Simulation summary

- m-hafnia, Y(Hf)-Sc(Hf) pair, charge -1, spin 1/2, about C1 symmetry, nucleus: O with 2 Hf at 2.02 to 2.04 Å and 1 Y at 2.29 Å, 2.7 Å from the atom with the most spin: hybrid DFT (HSE06) (remark: this charge is never the stable one) isotropic hyperfine interaction with the oxygen-17 nucleus -9.05 MHz, ¹⁷O dipolar hyperfine coupling T (A∥ = a_iso + 2T) -10.0 MHz, quadrupolar coupling constant χ of oxygen-17 1.78 MHz, quadrupole asymmetry parameter 0.40, N↑ − N↓ in the atom's Voronoi cell 0.058 electrons, integrated s spin density inside the atomic PAW sphere 0.002 electrons
- β-Ga2O3 (C2/m), Be on Ga's site next to a vacancy of Ga, charge -1, spin 1/2, on the Ga site with 4 O at a mean 1.84 Å and the Ga site with 6 O at a mean 2.00 Å, about C1 symmetry, nucleus: O with 1 O at 1.30 Å and 1 Ga at 1.97 Å, 1.3 Å from the atom with the most spin: PBEsol on HSE06 geometries (remark: this charge is never the stable one; the ground state is unsure) isotropic hyperfine interaction with the oxygen-17 nucleus -19.8 MHz, ¹⁷O dipolar hyperfine coupling T (A∥ = a_iso + 2T) -72.9 MHz, quadrupolar coupling constant χ of oxygen-17 -12.9 MHz, N↑ − N↓ in the atom's Voronoi cell 0.427 electrons
- α-aluminum oxide, Zn(Al)-Zn(Al) pair, charge -1, spin 1/2, about C1 symmetry, nucleus: O with 2 Al at 1.86 to 1.96 Å and 2 Zn at 1.96 to 2.08 Å, with the most spin: r2SCAN on HSE06 geometries (remark: HSE06, which gave the structure, may spread the hole too far; in a test radical the isotropic part was over 25% off the all-electron value) isotropic hyperfine interaction with the oxygen-17 nucleus -49.8 MHz, ¹⁷O dipolar hyperfine coupling T (A∥ = a_iso + 2T) -59.8 MHz
- ordered Hf0.5Zr0.5O2 (Pc), Ta(Hf)-Ga(Hf) pair, polar orthorhombic phase, Hf and Zr in alternate (001) planes, charge +1, spin 1/2, about C1 symmetry, nucleus: O with 2 Hf at 2.03 to 2.23 Å and 1 Zr at 2.15 Å, 2.61 Å from the atom with the most spin: r2SCAN on HSE06 geometries (remark: a lower, rearranged state exists; in a test radical the isotropic part was over 25% off the all-electron value) isotropic hyperfine interaction with the oxygen-17 nucleus -19.5 MHz, ¹⁷O dipolar hyperfine coupling T (A∥ = a_iso + 2T) -16.8 MHz
- monoclinic zirconium dioxide, Pb(Zr) defect, charge -1, spin 1/2, about C1 symmetry, nucleus: O with 2 Zr at 2.03 to 2.06 Å and 1 Pb at 2.30 Å, 2.3 Å from the atom with the most spin: PBEsol on HSE06 geometries (remark: this charge is never the stable one) isotropic hyperfine interaction with the oxygen-17 nucleus -15.6 MHz, ¹⁷O dipolar hyperfine coupling T (A∥ = a_iso + 2T) -9.26 MHz, N↑ − N↓ in the atom's Voronoi cell 0.062 electrons
- alpha-quartz silica, Ir(i) defect, charge 0, spin 1/2, about C1 symmetry, nucleus: O with 2 Si at 1.61 Å, 3.35 Å from the atom with the most spin: r2SCAN on HSE06 geometries (remark: in a test radical the isotropic part was over 25% off the all-electron value) isotropic hyperfine interaction with the oxygen-17 nucleus -3.15 MHz, ¹⁷O dipolar hyperfine coupling T (A∥ = a_iso + 2T) -0.52 MHz
- C-type yttria, Ge(Y)-Ca(Y) pair, charge +1, spin 1/2, on the Y site with 6 O at a mean 2.28 Å and the Y site with 6 O at a mean 2.28 Å, about C1 symmetry, nucleus: O with 1 Ge at 1.81 Å and 3 Y at 2.46 to 2.68 Å, 2.76 Å from the atom with the most spin: PBEsol on HSE06 geometries isotropic hyperfine interaction with the oxygen-17 nucleus -4.76 MHz, ¹⁷O dipolar hyperfine coupling T (A∥ = a_iso + 2T) -14.2 MHz, quadrupolar coupling constant χ of oxygen-17 -5.70 MHz, N↑ − N↓ in the atom's Voronoi cell 0.089 electrons
- MgO (Fm-3m), B on Mg's site next to a vacancy of Mg, charge 0, spin 1/2, about Cs symmetry, nucleus: O with 6 Mg at 2.08 to 2.14 Å, 2.93 Å from the atom with the most spin, mean of 2 alike: hybrid DFT (HSE06) (remark: HSE06, which gave the structure, may spread the hole too far) isotropic hyperfine interaction with the oxygen-17 nucleus -2.04 MHz, ¹⁷O dipolar hyperfine coupling T (A∥ = a_iso + 2T) -5.01 MHz, quadrupolar coupling constant χ of oxygen-17 -0.68 MHz, quadrupole asymmetry parameter 0.67, N↑ − N↓ in the atom's Voronoi cell 0.027 electrons, integrated s spin density inside the atomic PAW sphere 0.001 electrons